* GeS (2L): r²SCAN+rVV10 (remark: this method failed a lab check: normal stiffness) normal stiffness 81.6 GPa/nm
* HfSe$_{2}$ (2L): r²SCAN+rVV10 normal stiffness 57.9 GPa/nm, shear stiffness 17.0 GPa/nm, gap between the layers' outermost nuclei 3.11 Å